At the PBE0@PBE level, Sr2LaRuO6 in R-3 (+3% biaxial strain in the (11-20) plane, other dimensions held) shows a net magnetic moment μ of 0.30 Bohr magnetons per atom.
At the HSEsol level, monoclinic ordered Ta0.25Nb0.75P in Cc, monoclinic (Cc ordered phase, 50% dissimilar pairs) (remark: doubtful: it includes the strain energy of another functional's geometry) shows a ΔE relative to the C2 configuration of 0.102 meV/atom.
According to PBE, YNb in Cm has a ΔE_f of 0.30 eV/atom.
At the SevenNet-l3i5 (machine-learned potential) level, tetragonal O9Pb2SrZr3 in P4/mmm, tetragonal shows a min. optical phonon freq. at Γ (imag. as negative) of -129.6 cm^-1.
According to PBEsol, orthorhombic BiKO6Ti2 in Pmm2, orthorhombic has a ΔE_f of -2.52 eV/atom.
According to MACE-MPA-0 (machine-learned potential), monoclinic AlInO3 in Cm, monoclinic ((010) plane strained biaxially by +2%) has a cell volume per atom of 12.2 Å³/atom.
According to r²SCAN0, Cd2Ta2O7 in Fd-3m has a theoretical band gap of 4.72 eV. Measurements on it find a band gap of 3.35 eV.
At the PET-MAD-S 1.6 (machine-learned potential) level, tetragonal IrO6W in P4/mmm, tetragonal ((100) plane strained biaxially by +1%) shows an energy relative to the unstrained structure of 3.164 meV/atom and a mean in-plane normal stress in the tension-positive convention of 3.755 GPa.
According to PBEsol, orthorhombic AlAuF4 in Cmmm, orthorhombic (constrained to the AgAlF4 lattice) (remark: doubtful) has a relative permittivity ε_r (electronic contribution, averaged over directions) of 3.095 and an isotropically averaged refractive index n(λ → ∞) of 1.759.
According to PBEsol, Li5Cl4Br in I4/mmm (at 12 GPa) has a theoretical band gap of 6.05 eV.
According to PBE, tetragonal N5NbTi3Zr in I4mm, tetragonal ((001) plane strained biaxially by +3%) has a cell volume per atom of 10.9 Å³/atom.
According to PBEsol, Rb4CrS4 in P-43m has a m_h* (harmonic average over directions) of 2.564 m0 and a largest local spin magnetic moment μ_spin of 1.690 μ_B.
According to PET-MAD-S 1.6 (machine-learned potential), monoclinic ordered Ga0.25Al0.75N in Pm, monoclinic (Pm ordered phase, 38% dissimilar pairs) has a cell volume per atom of 10.7 Å³/atom.
According to PBE+U, orthorhombic AgGdGe3Sr in Fddd, orthorhombic has a largest local spin magnetic moment μ_spin of 6.950 μ_B.
At the vdW-DF level, trigonal C2Si2SnTi in P3m1, trigonal (under 2 GPa) shows a net magnetic moment μ of 0.04 Bohr magnetons per atom.
According to PBE, cubic strontium titanium trioxide in Pm-3m, cubic (under 3 GPa) has a lattice parameter a of 3.919 Å, a crystallographic density D_x of 5.062 g cm⁻³, a ⟨d_NN⟩ of 2.122 Å and an average Ti-site bond length (6 nearest neighbors) of 1.959 Å. Experimentally, SrTiO3 (cubic, Pm-3m) at ambient pressure has a = 3.9 Å. Experimentally, SrTiO3 (isometric, Pm-3m) at ambient pressure has a density of 5.13 g/cm³ (single crystal).
At the PBE level, trigonal ordered In0.5Ga0.5As in P3m1, trigonal shows a ΔE_f of -0.26 eV/atom.
According to PBEsol, cubic Ga3Li in Pm-3m, cubic has a min. optical phonon freq. at Γ (imag. as negative) of 95.16 cm^-1.
At the CHGNet 0.3.0 (machine-learned potential) level, orthorhombic O5TaW in Amm2, orthorhombic shows a min. optical phonon freq. at Γ (imag. as negative) of 39.01 cm^-1.
At the WC level, monoclinic ordered Ga1.5Al0.5O3 in Cm, monoclinic (under +1.5% shear between [100] and [010]) shows a m_h* (harmonic average over directions) of 3.367 m0.
At the PBEsol level, Ge3Si3N8 in P3 (+3% biaxial strain in the (11-20) plane) shows a cell volume per atom of 12.0 Å³/atom.
At the PBEsol level, triclinic GeN2OSi in P1, triclinic (P1 ordered phase, 64% dissimilar pairs) shows a ΔE relative to the Cm configuration of 2.419 meV/atom.
At the PBE+D3(BJ) level, monoclinic O6Sn5Zn in Cm, monoclinic shows a m_e* of 0.31 m0.
At the HSE06@PBE level, monoclinic AgAlSeTe in Cc, monoclinic shows a theoretical E_g^dir of 1.908 eV.